{"compound": "Ba₂PdTe", "space_group": "R3̄m", "method": "DFT-HSE06", "cell volume per atom [Å³ per atom]": 40}
{"compound": "scheelite lithium lutetium fluoride", "system": "temperature: 300", "experimental value": "thermal conductivity = 6 W/(m K) (scheelite, 300 K)", "method": "Boltzmann equation in r2SCAN", "average lattice thermal conductivity at room temperature (r2SCAN) [W/(m K)]": 5.3, "minimum over directions of the lattice thermal conductivity κl at room temperature from r2SCAN Boltzmann transport [W/(m K)]": 4.89, "ratio of κL in the most conductive direction to that in the least conductive at room temperature (Boltzmann transport, r²SCAN)": 1.26, "r2SCAN Boltzmann-equation mean phonon linewidth relative to frequency at room temperature [%]": 2.3, "r2SCAN BTE coherent share of κ_lat at room temperature [%]": 8}